Task: estimate the r2SCAN meta-GGA result for a Cr-on-Si substitution in ZrSiO4 (I41/amd, No. 141) (1 in every 8 substituted).
Answer: a-axis length 6.641 angstrom, cell length c 6.021 angstrom, average distance from the dopant site to its 4 nearest neighbors 1.740 angstrom and ΔV_atom/V_atom 1.053 %

Q: What does r2SCAN meta-GGA give for a Sc-on-Mo substitution in beta-MoSi2 (P6222, No. 180) (1 in every 9 substituted)?
A: The a-axis length is 4.647 angstrom, the cell length c is 6.531 angstrom, the average distance from the dopant site to its 10 nearest neighbors is 2.659 angstrom and the ΔV_atom/V_atom is 1.944 %.

Task: estimate the HSE06 hybrid DFT result for Sr2ZnNAs (P21/m).
Answer: a-axis length 6.930 angstrom, b lattice parameter 4.028 angstrom, cell length c 8.589 angstrom, density ρ 4.801 g/cc, average nearest-neighbor distance 2.288 angstrom and conventional unit-cell parameter β 108.0 °

Task: estimate the r2SCAN meta-GGA result for a Pb-on-Ge substitution in ScGe (Pnma, No. 62) (doped with 12.5% lead).
Answer: a-axis length 7.572 angstrom, b lattice parameter 3.809 angstrom, cell length c 5.494 angstrom, average distance from the dopant site to its 9 nearest neighbors 2.937 angstrom and ΔV_atom/V_atom 4.047 %

Task: estimate the HSE06 hybrid DFT result for Ti substituting for In in CuInTe2 (I-42d) (1 in 10).
Answer: a-axis length 6.232 angstrom, cell length c 12.54 angstrom, average distance from the dopant site to its 4 nearest neighbors 2.715 angstrom and ΔV_atom/V_atom -0.472 %

Task: estimate the r2SCAN+rVV10 result for WMo2Se2Te4 (P-6m2, No. 187).
Answer: a-axis length 3.451 angstrom and cell length c 21.53 angstrom

Task: estimate the r2SCAN meta-GGA result for a Re-on-Mn substitution in Rb2NaMnO4 (P21/m, No. 11) (1 in every 4 substituted).
Answer: a-axis length 5.985 angstrom, b lattice parameter 5.945 angstrom, cell length c 7.951 angstrom, average distance from the dopant site to its 4 nearest neighbors 1.813 angstrom and ΔV_atom/V_atom 2.083 %

Task: estimate the DFT (PBEsol) result for ZnHgGeTe4 (C2).
Answer: a-axis length 8.400 angstrom, b lattice parameter 12.07 angstrom, cell length c 5.932 angstrom, density ρ 6.624 g/cc, average nearest-neighbor distance 2.653 angstrom and average distance between Hg and its 4 nearest neighbours 2.802 angstrom